Simulation summary

## rhombohedral ScZnAlO₄ (11-20) (space group R3m, rhombohedral), 6.4 Å thick layer
DFT-r2SCAN results
remark: doubtful: it includes the strain energy of another functional's geometry
surface energy γ: 1.30 J/m^2

## trigonal HgZnBiBr (11-20) (space group P3m1, trigonal), 9.4 Å thick layer
DFT-PBE results
surface energy γ: 0.05 J/m^2

## AlSb (110), 8.7 Å thick layer
PET-MAD-S 1.6 (machine-learned potential) results
surface energy γ: 0.66 J/m^2

## rock-salt NaBr (110) (space group Fm-3m, cubic), 6.3 Å thick layer
DFT (LDA) results
surface energy γ: 0.39 J/m^2
experiment: NaBr (Fm-3m): surface energy 0.178 J/m² ((001) face, extrapolated to 0 K, cleavage or contact angle)

## epsilon-FeSi-type NiSi (001), 9.0 Å thick layer
DFT-r2SCAN results
remark: doubtful: it includes the strain energy of another functional's geometry
surface energy γ: 1.00 J/m^2

## tetragonal SrCaPBr (110) (space group P4/mmm, tetragonal), 9.2 Å thick layer
DFT-PBEsol results
surface energy γ: 0.34 J/m^2

## monoclinic ZnSiS₃ (010) (space group Cc, monoclinic), 16.7 Å thick layer
MACE-MPA-0 (machine-learned potential) results
surface energy γ: 0.37 J/m^2

## cubic Rb₂KScH₆ (110) (space group Fm-3m, cubic), 13.0 Å thick layer
DFT-PBE results
surface energy γ: 0.26 J/m^2

## trigonal Ta₂VC₃ (10-10) (space group P-3m1, trigonal), 10.8 Å thick layer
PET-OMat-S (machine-learned potential) results
surface energy γ: 3.01 J/m^2

## hexagonal Mo₃CrN₄ (11-20) (space group P-6m2, hexagonal), 4.2 Å thick layer
MACE-MPA-0 (machine-learned potential) results
surface energy γ: 2.00 J/m^2

## zinc-blende ZnSe (space group F-43m), (110) surface, 12.2 Å film
DFT-PBE results
surface energy γ: 0.32 J/m^2
experiment: surface energy 0.6 J/m² ((110) face, fracture energy, fracture experiments)

## η2-AlCu (space group C2/m), (010) surface, 8.0 Å film
DFT (LDA) results
surface energy γ: 1.53 J/m^2

## Pd (110), 21.9 Å thick layer
DFT-r2SCAN results
remark: doubtful: it includes the strain energy of another functional's geometry
surface energy γ: 1.89 J/m^2
experiment: Pd (fcc, Fm-3m): mean surface energy 2.1 J/m²

## Ti4C3N (space group R-3m), (11-20) surface, 6.0 Å film
DFT-r2SCAN results
remark: doubtful: it includes the strain energy of another functional's geometry
surface energy γ: 3.64 J/m^2

## trigonal CaGaAl₂As (11-20) (space group P3m1, trigonal), 6.3 Å thick layer
DFT (LDA) results
remark: doubtful: it includes the strain energy of another functional's geometry
surface energy γ: 0.91 J/m^2

## orthorhombic In₃P₂Sb (010) (space group Imm2, orthorhombic), 19.3 Å thick layer
rSCAN results
remark: doubtful: it includes the strain energy of another functional's geometry
surface energy γ: 0.69 J/m^2

## Cd2SSe (space group R3m), (11-20) surface, 4.3 Å film
DFT (LDA) results
remark: doubtful: it includes the strain energy of another functional's geometry
surface energy γ: 0.38 J/m^2

## trigonal CuInTe₂ (11-20) (space group P3m1, trigonal), 8.8 Å thick layer
PET-MAD-S 1.6 (machine-learned potential) results
surface energy γ: 0.30 J/m^2

## delafossite LaCuO2 (space group R-3m), (11-20) surface, 3.8 Å film
DFT-PBEsol results
surface energy γ: 0.68 J/m^2

## Ge6SiC (space group P3m1), (11-20) surface, 3.8 Å film
DFT (LDA) results
remark: doubtful: it includes the strain energy of another functional's geometry
surface energy γ: 0.75 J/m^2

## hcp Au (0001), 12.2 Å thick layer
DFT-PBEsol results
surface energy γ: 0.93 J/m^2
experiment: Au (Fm-3m): mean surface energy 1.35 J/m² (solid-vapor)

## rutile GeO₂ (110) (space group P4₂/mnm, tetragonal), 6.3 Å thick layer
DFT-PBE results
remark: doubtful: it includes the strain energy of another functional's geometry
surface energy γ: 0.60 J/m^2

## YVRu2 (space group P4/mmm), (110) surface, 8.7 Å film
DFT-PBEsol results
surface energy γ: 1.78 J/m^2

## tetragonal GaPSe₄ (100) (space group I-4, tetragonal), 12.0 Å thick layer
DFT-PBE results
surface energy γ: 0.26 J/m^2